Compound  System  Functional  Remark  Quadrupole coupling C_Q of ¹⁷O [MHz]
a-InGaZnO4 at a low density of 5.53 g/cm³  O atom (bonded to 4 In at 2.12 to 2.45 Å), non-defective cell, melt-quench realization 6  HSE06 on r²SCAN geometries  such values missed their lab check; a learned potential made the glass  3.55